Calculated properties

Q: What does r2SCAN + spin-orbit coupling give for holes in CdSiN2 (space group Pna2_1, No. 33)?
A: The (S²σ/τ)_max at T = 300 K is 14 ×10¹⁰ W/(m K² s), the (S²σ/τ)_max at T = 600 K is 38 ×10¹⁰ W/(m K² s) and the (S²σ/τ)_max at T = 900 K is 55 ×10¹⁰ W/(m K² s).

Q: What does r2SCAN+U give for SnVO4 (tin vanadium oxide) (space group I4_1md, No. 109) (300 K)?
A: The lattice thermal conductivity κ_L is 5.0 W/(m K), the isotopically pure lattice thermal conductivity is 5.0 W/(m K), the phonon thermal conductivity κ_ph in grains of size 100 nm is 3.8 W/(m K), the phonon thermal diffusivity is 1.8 mm²/s, the heat capacity at constant volume (C_v) is 2.80 MJ/(m³ K) and the mode-heat-capacity-weighted average anharmonic linewidth as a percentage of frequency is 4.1.